Simulation summary

r²SCAN gives TaFePd6 (#123) an enthalpy of formation of -0.32 eV/atom. HSE gives calcio-olivine (calcium orthosilicate) a calculated Eg of 5.97 eV. r²SCAN gives the (10-13) MgZn2-type TiZn2 surface a surface energy γ of 1.77 J m-2. r²SCAN gives the (201) surface of Sr2IrNbO6 (C2/m) a surface energy γ of 1.52 J m-2. HSE gives In4SnO7 (#31) a calculated Eg^dir of 2.90 eV and a calculated band gap in the presence of spin-orbit coupling of 2.04 eV. r²SCAN+rVV10 predicts that the (430) surface of dimorphite (tetraarsenic trisulfide) (#62) has a surface energy γ of 0.16 J m-2. r²SCAN predicts that V6AlGe (Pm-3) has a bulk modulus K of 184 GPa. r²SCAN predicts that titanium diphosphide (TiP2) (#62) has a G-modulus of 96 GPa and a Young's modulus of 234 GPa.